Calculations on MgIn₂Te₃ (space group P3m1) with r²SCAN+rVV10 yield a mass density of 4.98 g/cc, an E_hull (compound itself excluded from the hull) of 89 meV/atom and an E_coh per atom of 2.98 eV/atom.

With r²SCAN+rVV10, we obtain for NaLi₃N (space group P3̄m1) a mass density of 1.33 g/cc, an E_coh per atom of 2.42 eV/atom and a total density of states (TDOS) at E_F of 0.142 per eV per atom.

With DFT-r2SCAN, we obtain for SrRh2Zn2 (space group I4/mmm) a mass density of 7.45 g/cc, an E_hull (compound itself excluded from the hull) of 74 meV/atom, an E_coh per atom of 3.48 eV/atom and a total density of states (TDOS) at E_F of 0.41 per eV per atom.

Calculations on Sr₃Nb₆Si₄O₂₆ (space group Pmn2₁) with DFT-r2SCAN yield a mass density of 4.23 g/cc, an E_hull (compound itself excluded from the hull) of 17 meV/atom and an E_coh per atom of 6.58 eV/atom.

Calculations on Na2CdSiS4 (space group I-4) with DFT-r2SCAN yield a mass density of 2.71 g/cc, an E_hull (compound itself excluded from the hull) of 20 meV/atom and an E_coh per atom of 3.54 eV/atom.

Calculations on BaPt₂Al₂ (space group P4/nmm) with r²SCAN+rVV10 yield a mass density of 9.30 g/cc, an E_hull (compound itself excluded from the hull) of 48 meV/atom, an E_coh per atom of 5.33 eV/atom and a total density of states (TDOS) at E_F of 0.52 per eV per atom.

With r²SCAN+rVV10, we obtain for CaPtN (space group Pmmm) a mass density of 8.32 g/cc, an E_hull (compound itself excluded from the hull) of 18 meV/atom, an E_coh per atom of 5.22 eV/atom and a total density of states (TDOS) at E_F of 0.30 per eV per atom.

Calculations on Ti2B2N (space group R-3m) with DFT-r2SCAN yield a mass density of 4.88 g/cc, an E_coh per atom of 6.68 eV/atom and a total density of states (TDOS) at E_F of 0.335 per eV per atom.

Calculations on In₂S₃ (space group R3m) with rev-vdW-DF2 yield a mass density of 4.43 g/cc. Measurements on In2S3 (β, I41/amd) find a density of 4.613 g/cm³ (single crystal).

Calculations on Tl2W2O7 (space group Amm2) with r²SCAN+rVV10 yield a mass density of 9.07 g/cc, an E_hull (compound itself excluded from the hull) of 116 meV/atom and an E_coh per atom of 5.67 eV/atom.

Calculations on RbTa(BO₃)₂ (space group R3̄) with DFT-r2SCAN yield a mass density of 4.84 g/cc, an E_hull (compound itself excluded from the hull) of 11 meV/atom and an E_coh per atom of 6.58 eV/atom.

Calculations on LiHgZn (space group Pnma) with DFT-r2SCAN yield a mass density of 8.79 g/cc, an E_hull (compound itself excluded from the hull) of 67 meV/atom, an E_coh per atom of 1.37 eV/atom and a total density of states (TDOS) at E_F of 0.29 per eV per atom.

Calculations on cubic antiperovskite Ni₃GaN with DFT-r2SCAN yield a mass density of 8.22 g/cc, an E_hull (compound itself excluded from the hull) of 97 meV/atom, an E_coh per atom of 4.48 eV/atom and a total density of states (TDOS) at E_F of 0.31 per eV per atom.

With DFT (LDA), we obtain for CaGeN₂ (space group I4̄2d) a mass density of 4.64 g/cc.

With DFT-PBE, we obtain for Tc3CoSi2 (space group P4/mmm) a mass density of 8.87 g/cc, an E_hull (compound itself excluded from the hull) of 105 meV/atom, an E_coh per atom of 6.11 eV/atom and a total density of states (TDOS) at E_F of 0.87 per eV per atom.

With DFT-r2SCAN, we obtain for Y2O2(SO4) (space group C2/c) a mass density of 4.79 g/cc, an E_hull (compound itself excluded from the hull) of -56 meV/atom and an E_coh per atom of 6.09 eV/atom.

Calculations on BiAsO₃ (space group Cc) with r²SCAN+rVV10 yield a mass density of 6.89 g/cc, an E_hull (compound itself excluded from the hull) of 47 meV/atom and an E_coh per atom of 4.18 eV/atom.

Calculations on Zr₃Ru₃As₂P (space group P6̄2m) with DFT-r2SCAN yield a mass density of 8.74 g/cc, an E_hull (compound itself excluded from the hull) of 2 meV/atom, an E_coh per atom of 6.05 eV/atom and a total density of states (TDOS) at E_F of 0.68 per eV per atom.

Calculations on Tl2SnSb (space group P4/nmm) with DFT-r2SCAN yield a mass density of 8.97 g/cc, an E_hull (compound itself excluded from the hull) of 126 meV/atom and a total density of states (TDOS) at E_F of 0.61 per eV per atom.

With DFT-r2SCAN, we obtain for Rb2K2BeAs2 (space group R-3m) a mass density of 2.66 g/cc, an E_hull (compound itself excluded from the hull) of 7 meV/atom and an E_coh per atom of 2.36 eV/atom.

With r²SCAN+rVV10, we obtain for Tl₂BaTe₂ (space group R3̄m) a mass density of 6.97 g/cc and an E_coh per atom of 3.42 eV/atom.

With r²SCAN+rVV10, we obtain for Cs2Pd3Si3 (space group C2) a mass density of 5.41 g/cc, an E_hull (compound itself excluded from the hull) of 52 meV/atom, an E_coh per atom of 4.08 eV/atom and a total density of states (TDOS) at E_F of 0.15 per eV per atom.

Calculations on K₃Na₂LiSb₂ (space group P6₃/mmc) with r²SCAN+rVV10 yield a mass density of 2.42 g/cc and an E_coh per atom of 2.05 eV/atom.

Calculations on TlSbP₂Se₆ (space group P2₁) with r²SCAN+rVV10 yield a mass density of 5.29 g/cc, an E_hull (compound itself excluded from the hull) of -18 meV/atom and an E_coh per atom of 3.11 eV/atom.